First-principles data

## tetragonal LiAg₂SO₄F (P-42m)
optB86b-vdW results
remark: doubtful: the cell and its end members may not have kept one structure
enthalpy of mixing ΔH_mix from the P-43m end members Ag₃SO₄F and Li₃SO₄F: 20.82 meV atom⁻¹